DFT results

Compound & Symmetry & Case & Method & Remark & Result \\
\hline
baddeleyite-type hafnium(IV) oxide & - & defect pair of a missing hafnium atom and silicon incorporated on the hafnium sublattice, charge -3, spin 1/2, about C1 symmetry, nucleus: O with 4 Hf at 2.13 to 2.24 Å, 2.75 Å from the atom with the most spin & DD-PBE0 on HSE06 geometries & - & isotropic part of the ¹⁷O hyperfine tensor -3.52 MHz; ¹⁷O anisotropic HFCC A_aniso (A∥ = A_iso + 2A_aniso) -3.14 MHz; ¹⁷O quadrupole coupling constant -0.59 MHz; net spin within the atom's Voronoi cell 0.015 electrons \\
CaPdSn2 & Cmcm & r2SCAN structure, axes a < c < b & r²SCAN + spin-orbit coupling + Boltzmann transport with a constant mean free path & the same calculation in r2SCAN missed its lab check & effective carrier density derived from the magnitude of the averaged Hall coefficient at 295 K 3.99 ×10²² cm⁻³; Hall mobility per nm of mean free path at 295 K 0.855 cm²/(V s) \\
gas-phase oxidative addition Ir(EtCp) + NH3 → IrH(EtCp)(NH2) & - & - & CCSD(T)//ωB97X-D3(BJ) & the same calculation in ωB97M-V missed its lab check on activation energies; strong spin-orbit coupling is left out; its basis overbinds saddles with such heavy atoms, so the barrier is probably too low & ΔH‡ (298 K, singlet path, vs. separated reactants) -100.7 kJ/mol \\
F on O's site in amorphous In-Ga-Zn oxide (In:Ga:Zn = 4:1:1) & - & mean over sites, Fermi level at the conduction band minimum, against ½F2 and ½O2 & HSE06 (relaxed in HSE06) & a learned potential made the glass; not checked against measurements; the sites that gave a value needn't be typical; some sites trap no further electrons; some of its traps are shallow in r2SCAN, and may ionise in a larger cell & defect formation energy E^f[X^q] for q = -1 1.11 eV \\
gas-phase ligand exchange Mo(CH2CHCH2)Cp(CO)2 + AlH3 → MoHCp(CO)2 + AlH2(CH2CHCH2) & - & - & ωB97M-V//ωB97X-D3(BJ) & not checked against measurements; one step's saddle wasn't found in DFT & 298 K enthalpy of the transition structure for elementary step 1 of 2 on the singlet PES relative to infinitely separated reactants 60.9 kJ/mol \\
orthorhombic HfSi (hafnium monosilicide) & Pnma & hafnium-on-silicon antisite defect & r²SCAN + dilute-defect thermodynamics with r²SCAN vibrations & not checked against measurements & log10 ceq (per lattice site) at 400 °C, stoichiometric composition -37.2; log₁₀ of the thermal-equilibrium defect concentration per lattice site at 400 °C for an 0.2 at.% Hf excess -9.2; log₁₀ of the thermal-equilibrium defect concentration per lattice site at 400 °C for an 0.2 at.% Si excess -58.3 \\
Nb on W's site in free-standing monolayer WSi2N4 & - & - & dielectric-dependent range-separated hybrid r²SCAN & - & favoured charge state q for EF in the middle of the gap -1 e; highest thermodynamically stable charge state 0.00 e; lower end of the range of stable charges -1 e \\
hexafluorobutadiene adsorbed on Ru(0001), with a full layer of H in fcc hollows & - & coverage 0.99 per nm², reacted: C4HF6 (with H from the surface, on Ru), 1 C-F bond opened and 1 C-F bond formed & r²SCAN+rVV10 & not checked against measurements; other products may be lower & energy change on reactive adsorption of the gas-phase molecule (negative if exothermic) -1.79 eV \\
gas-phase dissociation hfac⁻ → CF3C(O)CHCO⁻ + CF3 & - & parent molecule: the neutral radical of the hexafluoroacetylacetonato ligand & ωB97M-V//ωB97X-D3(BJ) & not checked against measurements & dissociation energy at 0 K 3.83 eV \\
cubic Mo (molybdenum) & Im-3m & freestanding nanowire (growth direction [100], diameter 0.44 nm), 3 atoms per unit cell, T = 300 K, transport along the wire axis & PBEsol on rescaled r²SCAN geometries & not checked against measurements; partly reconstructed from the ideal cut & ballistic conductance for a Fermi level shift of -0.2 eV 1.21 G₀; ballistic conductance for a Fermi level shift of -0.1 eV 1.72 G₀; ballistic conductance for a Fermi level shift of +0.1 eV 1.62 G₀; ballistic conductance for a Fermi level shift of +0.2 eV 1.93 G₀ \\
the aqueous cleavage of the Si-N bond of Si(NH2)3-NHSiH3 (a cluster model of silicon nitride) by H3PO4 with H3O⁺ & - & 3 further explicit waters, etchant at 1 mol/L, its parts already together, associative path & ωB97M-V/C-PCM//B3LYP-D4 & this method missed its lab check & Gibbs energy ΔG of the post-reactive complex relative to the reactants at infinite separation (25 °C) -125.1 kJ/mol \\
GaN (gallium mononitride) & - & iron incorporated on the gallium sublattice, ground-state structure at each charge state q & HSE06 hybrid DFT & not checked against measurements & P_min (q = 0), lowest principal value of the elastic dipole tensor Pij (P > 0 for expansion) 0.9 eV; middle principal value of the elastic dipole tensor Pij at q = 0 (positive = expands the crystal) 1.3 eV; highest principal component of the elastic dipole tensor, P_max (charge state 0, positive for expansion of the host) 1.3 eV \\
an O vacancy holding two H in amorphous Ga-Zn oxide (Ga:Zn = 5:1) & - & mean over sites & r²SCAN + transition-state theory & a learned potential made the glass; not checked against measurements & log₁₀(k/s⁻¹), 2 M–H → M–H + hydroxyl via the lowest barrier, charge state 0, 100 °C -4.9; log₁₀(k/s⁻¹), 2 M–H → M–H + hydroxyl via the lowest barrier, charge state 0, 250 °C 0.3; log₁₀(k/s⁻¹), 2 M–H → M–H + hydroxyl via the lowest barrier, charge state 0, 400 °C 3.2 \\
α-cristobalite SiO2 cut along the (101) plane and hydroxylated to 4.9 Q³ Si–OH groups per nm² & - & etch step (*O)TiF3 + HF(g) + H2O(g) → *OH + H2O(g) + TiF4(g) (HF breaking the last Ti-O back bond, with H2O as the proton's relay; once the site has reacted with 2 HF; Ti in place of the reacting Si atom; the site also has a dative bond to *OH), 1.63 nm² supercell & RPBE//r²SCAN+rVV10 & r2SCAN+rVV10 missed its lab check on barriers; a higher saddle may lie on the way; the saddle covers only a later part of the step & activation barrier (from an intermediate) 0.25 eV; relative TS energy (separated reactants = 0) -0.02 eV; overall barrier height (greatest energy of any state above any preceding one, desorption steps included) 1.07 eV \\
isolated Mo adatom on Cu(111) whose top layer contains Ge at a fraction of 1/4 & - & - & RPBE & not checked against measurements; the added element's arrangement is assumed & hopping barrier along the easiest diffusion direction 0.123 eV \\
uncoated TiN(100) substrate & - & ordered monolayer of the thiol C12H26S (R-SH → RS* + ½ H2, R = dodecyl) & BEEF-vdW on rev-vdW-DF2 geometries & this kind of calculation missed its lab check & energetically most favorable coverage on a per-molecule basis (out of 3.2, 3.74 and 4.48) 4.48 molecules/nm² \\
B- and P-doped silica glass with B:P:Si = 3:2:14 (simulated as Si28B6P4O75) & - & one Xe atom, static geometry at the minimum-energy site of one simulation cell, centre 2.97 Å from the closest atom of the guest-free glass, closest contact Xe···O = 3.24 Å & r²SCAN+rVV10 & the glass is a bond-switching model & highest harmonic normal-mode frequency of the gas species with the glass network fixed 80 1/cm; guest harm. vib. freq. (2nd highest, glass fixed) 40 1/cm; harmonic wavenumber ν̃ of the 3rd highest guest mode in a rigid glass matrix 30 1/cm \\
bcc Mo(110) / bcc W(110) junction & - & the lowest in energy of 3 small samples, listed from the bottom up, strained by up to 0.3%, close-packed rows parallel, with about 25% of the atoms exchanged at random between the two interfacial planes & r2SCAN meta-GGA & the mixing is imposed, and needn't be stable & net Bader charge of the lower Mo normalized to interface area 1.0 e/nm²; top W net Bader charge per unit interface area -1.0 e/nm² \\
4H-carborundum & - & scandium incorporated on the silicon sublattice, Si_k site, net magnetic moment 1 μB when the charge is 0 and 0 μB when it is -1 & DD-r²SCAN + one-dimensional multiphonon theory with HSE06 coupling & from an extrapolated curve; near or past the s-wave limit, so it only shows fast capture; such values missed their lab check badly, and real capture can be far faster & direct non-radiative multiphonon capture cross-section for holes at room temperature, defect initially in charge state -1 6.6e-14 cm² \\
amorphous 5:1:6 indium-gallium-zinc oxide & - & O atom (bonded to 2 In and 2 Zn; 2.86 Å from the defect) at an O vacancy holding one H (charge -1; as H on metal; the missing O was bonded to 1 In, 1 Ga and 1 Zn; nearest metals In at 1.7 Å, In at 2.0 Å, In at 2.3 Å, Zn at 2.3 Å and Zn at 3.7 Å) & r2SCAN meta-GGA & such values missed their lab check; a learned potential made the glass; the structure isn't a minimum in HSE06; metals trap two of the electrons, and in HSE06 such forms are almost never as stable as charge +1 & ¹⁷O C_Q 4.55 MHz; η (EFG) 0.37 \\
clean, distorted cubic TaN(100) surface & - & O atom (bonded to H and C, and to Ta of the surface; donating an H bond to O) of intact adsorbed acetylacetone (enol), adsorption density 0.65 nm⁻² & r²SCAN on r²SCAN+rVV10 geometries & the thin slab distorts; the surface is metastable, as it has a lower form; at best metastable, as a reacted form is lower & ground-state QTAIM charge of O -1.18 e; q_Bader(O) with the core hole (hole charge included) -0.77 e; number of electrons gained by the adsorbate on core-hole formation from Bader analysis, which overestimates the charge transfer 0.49 \\
Ga dangling bond with two As and one O back-bond near the Al2O3/cation-terminated In0.5Ga0.5As(001) interface & - & 0.5 Å into the In0.5Ga0.5As from interface 2, the lower cation-terminated (001) face of In0.5Ga0.5As against Al2O3, total charge 0, reaction: Ga• + HCl → Ga-Cl + H & LC-ωPBE & one path at one site in one model; the dangling bond's spin starts on another atom; the released atom ends up bonded, not free; the products have a lower arrangement; not checked against measurements & final-state energy on the reaction path, measured from the unreacted neutral dangling bond and isolated HCl -1.38 eV \\
Al(CH3O)I2* → Al(CH3O)I* + I* on the Al-terminated Al3Ta(110) surface & - & - & harmonic transition-state theory on optB88-vdW//rev-vdW-DF2 & the same calculation in rev-vdW-DF2 missed its lab check on barriers & log10 of the rate constant of the forward reaction in s⁻¹ at 200 °C 7.8; log10 of the rate constant of the forward reaction in s⁻¹ at 300 °C 8.6; log10 of the rate constant of the forward reaction in s⁻¹ at 400 °C 9.2; log10 of the reverse rate constant in s⁻¹ at 300 °C, per site at unit coverages 12.3; log10 of the reactive sticking probability at 300 °C 0.0 \\
tetragonal CuAl2 (copper dialuminide) & I4/mcm & interstitial phosphorus (P(i)) diffusion & PBEsol on rescaled r²SCAN geometries & not checked against measurements & classical energy barrier to three-dimensional migration (no ZPE) 1.29 eV; activation energy for three-dimensional migration including r2SCAN zero-point energy 1.28 eV \\